Calculations on the Σ3 (22-1)/(001)[1-10] asymmetric tilt grain boundary in fcc Cu (pulled along its normal at 0 K with the lateral lattice held, 42-site bicrystal 2.5 Å across at its narrowest with boundaries 13 Å apart, 450 eV cutoff, strain counted from the clean bicrystal's length, tension positive) with r2SCAN meta-GGA yield a normal stress (at 18% strain) of 21.0 GPa and a normal stress (at 18.75% strain) of 21.4 GPa. With DFT (PBEsol), we obtain for Cd substituting for Ti at the (11-21)[1-100] symmetric tilt grain boundary in hcp Ti (one Cd atom per 0.25 nm² of boundary, pulled along its normal at 0 K with the lateral lattice held, 36-site bicrystal 5.1 Å across at its narrowest with boundaries 13 Å apart, strain counted from the clean bicrystal's length, tension positive) (remark: a lower structure of the boundary may exist; the cell's two boundaries interact; the boundary hardly binds this guest, so it's unlikely to reach this coverage; not fully relaxed) a normal stress (at 23.25% strain) of 11.1 GPa and a normal stress (at 24% strain) of 10.9 GPa. With DFT (PBEsol), we obtain for a perfect crystal of C11b MoSi2 (pulled normal to (112) at 0 K with the lateral lattice held and no shear, in its smallest cell, which allows no slip, tension positive) a normal stress (at 16.5% strain) of 36.5 GPa, a normal stress (at 17.25% strain) of 36.4 GPa, a normal stress (at 18% strain) of 36.1 GPa, a normal stress (at 21% strain) of 33.3 GPa and a normal stress (at 24% strain) of 30.2 GPa. Calculations on interstitial O at the Σ5 (310)[001] symmetric tilt grain boundary in bcc Mo (one O atom per 0.31 nm² of boundary, pulled along its normal at 0 K with the lateral lattice held, 52-site bicrystal 5.2 Å across at its narrowest with boundaries 13 Å apart, strain counted from the clean bicrystal's length, tension positive) with RPBE (remark: not fully relaxed) yield a normal stress (at 15% strain) of 14.4 GPa, a normal stress (at 18% strain) of 13.2 GPa and a normal stress (at 21% strain) of 13.8 GPa. Calculations on perfect-lattice fcc Ir (pulled normal to (112) at 0 K with the lateral lattice held and no shear, in its smallest cell, which allows no slip, tension positive) with DFT (PBEsol) yield a normal stress (at 18% strain) of 52.9 GPa, a normal stress (at 18.75% strain) of 52.8 GPa, a normal stress (at 19.5% strain) of 52.7 GPa, a normal stress (at 21% strain) of 52.2 GPa, a normal stress (at 24% strain) of 50.6 GPa and a normal stress (at 27% strain) of 48.7 GPa. Calculations on the fcc silver Σ9 (221)[1-10] symmetric tilt grain boundary (pulled along its normal at 0 K with the lateral lattice held, 80-site bicrystal 5.8 Å across at its narrowest with boundaries 14 Å apart, 450 eV cutoff, strain counted from the clean bicrystal's length, tension positive) with DFT (PBEsol) (remark: not fully relaxed; a rearranged structure's, as it has already given way in part) yield a normal stress (at 18% strain) of 6.3 GPa. Calculations on interstitial B at the Σ5 (310)[001] symmetric tilt grain boundary in CsCl-type NiAl (one B atom per 0.52 nm² of boundary, pulled along its normal at 0 K with the lateral lattice held, 112-site bicrystal 5.7 Å across at its narrowest with boundaries 13 Å apart, strain counted from the clean bicrystal's length, tension positive) with r2SCAN meta-GGA yield a normal stress (at 0% strain) of -2.1 GPa, a normal stress (at 3% strain) of 4.9 GPa, a normal stress (at 6% strain) of 10.4 GPa, a normal stress (at 9% strain) of 15.1 GPa, a normal stress (at 12% strain) of 18.8 GPa and a normal stress (at 15% strain) of 21.5 GPa. Calculations on the Σ5 (210)[001] symmetric tilt grain boundary in L12 Al3Sc (pulled along its normal at 0 K with the lateral lattice held, 56-site bicrystal 4.1 Å across at its narrowest with boundaries 13 Å apart, 450 eV cutoff, strain counted from the clean bicrystal's length, tension positive) with r2SCAN meta-GGA yield a normal stress (at 0% strain) of 0.3 GPa, a normal stress (at 3% strain) of 3.7 GPa, a normal stress (at 6% strain) of 6.4 GPa, a normal stress (at 9% strain) of 9.1 GPa, a normal stress (at 12% strain) of 11.2 GPa and a normal stress (at 15% strain) of 12.8 GPa. Calculations on a perfect crystal of fluorite NiSi2 (pulled normal to (113) at 0 K with the lateral lattice held and no shear, in its smallest cell, which allows no slip, tension positive) with r2SCAN meta-GGA yield a normal stress (at 18% strain) of 24.1 GPa, a normal stress (at 21% strain) of 25.2 GPa, a normal stress (at 24% strain) of 25.4 GPa, a normal stress (at 24.75% strain) of 25.3 GPa, a normal stress (at 25.5% strain) of 25.1 GPa and a normal stress (at 27% strain) of 24.7 GPa.